Calculated properties

formula  space group  system  functional  remark  result
tetragonal IrCo₂Ga₃  No. 123  under 3 GPa pressure  PBEsol  -  V/N 12 Å³/atom
monoclinic Pb₆SSe₂Te₃  No. 12  +1.2% (001) biaxial strain  PBEsol  -  distance from Se to its farthest first-shell neighbor 3.077 angstrom; out-of-plane strain ε⊥ for the (001) orientation -1.339 %
HfZrAs3Se  P4mm  +1% biaxial strain in the (110) plane  LDA  -  out-of-plane strain ε⊥ for the (110) orientation -0.497 %
orthorhombic TaNbP₂  No. 25  -  r²SCAN+rVV10  doubtful  Fermi velocity averaged over the Fermi surface 3.692 10⁵ m/s
CuPt-ordered InGaAs₂  -  -  PBEsol  -  a 4.155 angstrom; cell parameter along the c axis 20.43 angstrom; mass density 5.454 g cm⁻³; average nearest-neighbor distance 2.499 angstrom; smallest first-neighbour distance of gallium 2.447 angstrom; distance from Ga to its farthest first-shell neighbor 2.515 angstrom
trigonal Li₂CrO₂  No. 164  -  revTPSS  -  average DOS within approximately ±0.2 eV of the Fermi level 0.271 states/eV per atom; spin polarization around the Fermi energy -50.29 %; largest local spin magnetic moment μ_spin 1.940 μ_B
PbAl2HfO6  Imm2  -  SCAN  -  calculated E_gap 3.4 eV
monoclinic LuGa₂AlO₆  No. 8  -3% (001) biaxial strain  HSE06@PBE  -  calculated E_gap 4.9 eV
PbFe2SnO6  P4/mmm  -  LDA  doubtful: it includes the strain energy of another functional's geometry  E_form -1.3 eV per atom
tetragonal HfAgGa₂  No. 123  +1.5% (001) biaxial strain  SevenNet-0 (machine-learned potential)  -  V/N 18 Å³/atom
Cs2NaAlCl6  Fm-3m  -  PBEsol  -  conduction-band effective mass 0.43 mₑ
rhombohedral sodium acid fluoride (NaHF₂)  No. 166  -  HSE06@PBE  -  calculated min. direct gap 9.147 eV